InBiS2 (space group C2/m), (010) surface, 3.7 Å film | PBEsol | calculated smallest direct gap: 0.658 eV
Te2Se (space group R3m, rhombohedral), 2D form, number of layers: 1 | HSEsol | calculated smallest direct gap: 1.454 eV | mh* (harmonic average over directions): 0.590 m_0
MgCN2 (space group R-3m, rhombohedral), (10-10) surface, thickness t = 4.7 Å | HISS | calculated smallest direct gap: 1.431 eV
YbNiC2 (space group Amm2, orthorhombic), (010) surface, thickness t = 4.5 Å | r²SCAN (remark: 4f levels left out; 4f moments left out) | calculated smallest direct gap: 0.919 eV
Hf2Ti2SnS10 (space group C2/m, monoclinic) | HSE06+D3(BJ) | calculated smallest direct gap: 1.518 eV | mh* (harmonic average over directions): 0.752 m_0
LuVO4, (001)-cut slab, around 8 Å in thickness, indices relative to the ordered structure's axes | HSE06 | calculated smallest direct gap: 3.997 eV
CdHg4SSe4 (space group Imm2, orthorhombic), (010) surface, thickness t = 8.6 Å | HSE12s | calculated smallest direct gap: 1.444 eV
AgZnGaS3 (space group Cm, monoclinic), (010) surface, thickness t = 3.8 Å | HISS | calculated smallest direct gap: 3.811 eV